GGA-PBEsol run on Au5Al3 (space group Cmmm, no. 65) finished: N(E) within ~0.2 eV of EF = 0.234 states/eV per atom
r²SCAN run on Ag2Al (space group Pmmn, no. 59), (001) biaxial strain, ε = -1.5% finished: N(E) within ~0.2 eV of EF = 0.293 states/eV per atom, strain energy per atom = 3.587 meV per atom, mean in-plane stress σ∥ (positive = tensile) = -2.526 GPa
MGGAC run on Sr2Ni6Sn (space group C2/m), -0.5% uniaxial strain along [100] finished: N(E) within ~0.2 eV of EF = 0.792 states/eV per atom
GGA-PBEsol run on Sc3VO6 (space group R3) finished: N(E) within ~0.2 eV of EF = 0.574 states/eV per atom, electron spin polarization in an energy window around EF = 100 %, maximum atom-resolved spin moment = 1.694 μ_B
LDA run on BaZrN2 (space group R-3m, no. 166) (remark: doubtful: the average over energy may be far from the value at the Fermi level itself, and can even change the other way) finished: N(E) within ~0.2 eV of EF = 0.175 states/eV per atom
GFN1-xTB (tight binding) run on NbMo2S3Se3 (space group Cm, no. 8) finished: N(E) within ~0.2 eV of EF = 0.671 states/eV per atom
r²SCAN+D3(BJ)-ATM run on dititanium carbide (space group P-3m1, no. 164) finished: N(E) within ~0.2 eV of EF = 0.693 states/eV per atom, mean magnitude of the group velocity on the Fermi surface = 2.746 10⁵ m/s
HSE run on Sc4PtNi2Al (space group R-3m, no. 166), (0001) biaxial strain, ε = -1% finished: N(E) within ~0.2 eV of EF = 0.497 states/eV per atom, strain energy per atom = 2.163 meV per atom, mean in-plane stress σ∥ (positive = tensile) = -1.986 GPa